First-principles data

Task: estimate the r2SCAN+U result for the (01-15) face of rhombohedral MnCa4F10 (R-3m, No. 166) (top layer 5 F, then Ca4Mn).
Answer: E_surf 0.5 J/m^2

Task: estimate the r2SCAN meta-GGA result for the (11-20) surface of Fe7Al2 (P-3m1) (ending in Fe7Al2 over Fe7Al2).
Answer: E_surf 2.3 J/m^2

Task: estimate the r2SCAN meta-GGA result for the (131) face of monoclinic CdMg5S6 (C2/m, No. 12) (top layer CdMg5S6, then CdMg5S6).
Answer: E_surf 0.5 J/m^2

Task: estimate the r2SCAN meta-GGA result for the (110) surface of ScNi4Sn (F-43m) (ending in half a plane of Ni over ScNi2Sn).
Answer: E_surf 1.8 J/m^2

Q: What does r2SCAN meta-GGA give for the (021) surface of BaVN2 (Cmce) (ending in Ba over N)?
A: The E_surf is 1.0 J/m^2.

Q: What does r2SCAN meta-GGA give for the (010) face of orthorhombic Fe4MnSi3 (Amm2, No. 38) (top layer 2 Si, then 2 Fe)?
A: The E_surf is 2.1 J/m^2.

Task: estimate the r2SCAN meta-GGA result for the (100) surface of Mn4Al11 (P-1) (ending in half a plane of Al over Al and 2 Al).
Answer: E_surf 1.5 J/m^2

Task: estimate the r2SCAN meta-GGA result for the (100) face of rock-salt scandium phosphide (Fm-3m, No. 225) (top layer ScP, then ScP).
Answer: E_surf 0.8 J/m^2

Task: estimate the r2SCAN meta-GGA result for the (001) face of tetragonal MgCu2GeSe4 (I-42m, No. 121) (top layer half a plane of Cu, then 2 Se).
Answer: E_surf 0.3 J/m^2

Task: estimate the r2SCAN meta-GGA result for the (001) face of tetragonal Cr2Zr (I41/amd, No. 141) (top layer half a plane of Cr, then Zr).
Answer: E_surf 2.0 J/m^2

Task: estimate the r2SCAN meta-GGA result for the (131) face of monoclinic Ca5SrO6 (C2/m, No. 12) (top layer Ca5SrO6, then Ca5SrO6).
Answer: E_surf 0.7 J/m^2

Q: What does r2SCAN+rVV10 give for the (110) face of rock-salt lanthanum phosphide (top layer half a plane of LaP, then LaP)?
A: The E_surf is 1.2 J/m^2.

Task: estimate the r2SCAN meta-GGA result for the (10-11) face of rhombohedral Al4Ti3C6 (R-3m, No. 166) (top layer C, then Ti and Al).
Answer: E_surf 2.4 J/m^2

Task: estimate the r2SCAN meta-GGA result for the (10-10) face of hexagonal CrBa3N3 (P63/m, No. 176) (top layer Ba, then N).
Answer: E_surf 0.7 J/m^2

Task: estimate the r2SCAN meta-GGA result for the (110) face of monoclinic Ga2Ca3P4 (C2/c, No. 15) (top layer Ca, then P).
Answer: E_surf 0.8 J/m^2

Q: What does r2SCAN+rVV10 give for the (110) face of cubic ordered Cd0.875Zn0.125Te (F-43m, No. 216) (top layer Te, then half a plane of Cd4Te2 and Cd3ZnTe4)?
A: The E_surf is 0.5 J/m^2.